Simulation summary

- monoclinic ZrO2 (P21/c), calcium–vacancy complex (Ca_Zr–V_O), charge -1, spin 1/2, on the O site with 3 Zr at a mean 2.09 Å, about C1 symmetry, nucleus: Zr with 7 O at 2.06 to 2.27 Å, 3.4 Å from the atom with the most spin: DD-PBE0 on HSE06 geometries (remark: hardly checked against measurements for such a metal; the orbital term is left out, and may be large; the isotropic part lacks core polarization) axial ⁹¹Zr hyperfine coupling b (A∥ = a + 2b) 0.45 MHz